Calculated properties

compound  space group  system  functional  result
In3GaP4  P-43m  -  LDA  volume per atom 23.5 Å³/atom
cubic InN  -  In(i) (q = 0) center, supercell size: 32 atoms, chemical potential limit: N-rich  PET-OMat-S+D3(BJ) (machine-learned potential)  energy of formation 6.07 eV